amorphous silicon bismuth hafnium oxide (Bi/(Si+Bi+Hf) = 0.25, Hf/(Si+Bi+Hf) = 0.15)
functional: r2SCAN+rVV10
remark: a learned potential made the glass
density: 4.907 g/cm^3
E-modulus: 62.924 GPa
average cation CN: 4.483
mean bond length: 1.883 angstrom
formation energy: -2.724 eV atom⁻¹

a-Se-As-Ga (24 at.% As and 8 at.% Ga, balance Se)
functional: r2SCAN+rVV10
remark: a learned potential made the glass
density: 4.449 g/cm^3
E-modulus: 16.100 GPa
average coordination number Z: 2.457
mean bond length: 2.413 angstrom
formation energy: -0.118 eV atom⁻¹